Task: estimate the PET-OMAD-S (machine-learned potential) result for BiSc$_3$Te$_2$ (space group I4/mmm) (remark: without LO-TO splitting).
Answer: highest-frequency Γ mode without LO–TO splitting 223 cm⁻¹

Task: estimate the EAM (force field) result for Au$_4$Ta (space group I4/mmm) (remark: doubtful: it relaxed to a cell whose proportions differ from the given one's by over 8%; without LO-TO splitting).
Answer: highest-frequency Γ mode without LO–TO splitting 123 cm⁻¹

Task: estimate the PET-OMAD-S (machine-learned potential) result for HfInPd (space group P$\bar{6}$2m) (remark: without LO-TO splitting).
Answer: highest-frequency Γ mode without LO–TO splitting 205 cm⁻¹

Task: estimate the PET-OMat-S (machine-learned potential) result for Ti2TaNb8 (space group C2/m) (remark: without LO-TO splitting).
Answer: highest-frequency Γ mode without LO–TO splitting 192 cm⁻¹

Q: What does GGA-PBEsol give for LaO$_6$OsRb$_2$ (space group Fm$\bar{3}$m) (remark: without LO-TO splitting)?
A: The highest-frequency Γ mode without LO–TO splitting is 821 cm⁻¹.

Task: estimate the GGA-PBEsol result for At$_3$CsK$_2$ (space group P$\bar{3}$m1) (remark: without LO-TO splitting).
Answer: highest-frequency Γ mode without LO–TO splitting 116 cm⁻¹

Q: What does SevenNet-l3i5 (machine-learned potential) give for AlCo$_2$SbTa$_2$ (space group I$\bar{4}$2d) (remark: without LO-TO splitting)?
A: The highest-frequency Γ mode without LO–TO splitting is 306 cm⁻¹.

Q: What does GGA-PBEsol give for MgPt$_2$Sn$_3$Sr$_2$ (space group Cm) (remark: without LO-TO splitting)?
A: The highest-frequency Γ mode without LO–TO splitting is 266 cm⁻¹.